Computed values

Compound  System  Functional  Remark  ¹⁷O quadrupole coupling constant (C_Q) [MHz]
low-density amorphous InGaZnO₄ (5.24 g/cm³)  O atom (bonded to 2 In and 2 Zn; 3.00 Å from the defect) at interstitial H (charge -1; as H on metal; nearest metals Zn at 1.6 Å, Zn at 2.6 Å, Ga at 2.7 Å, Zn at 3.1 Å and In at 3.1 Å)  HSE06 on r2SCAN geometries  such values missed their lab check; a learned potential made the glass; usually not the lowest form at this charge  -2.48